Calculated properties

Q: What does r²SCAN give for Fe1 Pr1 Si2 (space group Cmcm, #63)?
A: The minimum Fe–Si interatomic distance is 2.33 Å, the shortest Si–Si bond length is 2.39 Å and the minimum Pr–Si interatomic distance is 3.12 Å.

Q: What does r²SCAN give for Ni3 Pd1 (space group I4/mmm, #139)?
A: The shortest Ni–Ni bond length is 2.55 Å and the minimum Ni–Pd interatomic distance is 2.55 Å.

Q: What does r2SCAN+rVV10 give for Br2 Gd1 O2 Y1 (space group P4mm, #99)?
A: The minimum Y–O interatomic distance is 2.23 Å, the minimum Gd–O interatomic distance is 2.26 Å, the minimum Gd–Br interatomic distance is 3.16 Å and the minimum Y–Br interatomic distance is 3.17 Å.

Task: estimate the r²SCAN result for Al1 Cs1 H2 (space group Cmcm, #63).
Answer: minimum Al–H interatomic distance 1.67 Å and minimum Cs–H interatomic distance 3.02 Å

Q: What does r2SCAN+rVV10 give for Al1 As2 Cs2 K1 (space group Ibam, #72)?
A: The minimum Al–As interatomic distance is 2.55 Å, the minimum K–As interatomic distance is 3.25 Å and the minimum Cs–As interatomic distance is 3.54 Å.

Task: estimate the r²SCAN result for Ba1 Ge1 O8 S2 (space group R3̄m, #166).
Answer: minimum S–O interatomic distance 1.46 Å, minimum Ge–O interatomic distance 2.39 Å and minimum Ba–O interatomic distance 2.82 Å

Q: What does r²SCAN give for Ba2 O7 Pu2 (space group Imma, #74)?
A: The minimum Pu–O interatomic distance is 2.02 Å and the minimum Ba–O interatomic distance is 2.56 Å.

Q: What does r²SCAN give for CuZnSi4O10 (space group P4/ncc)?
A: The minimum Si–O interatomic distance is 1.61 Å, the minimum Cu–O interatomic distance is 1.97 Å and the minimum Zn–O interatomic distance is 2.10 Å.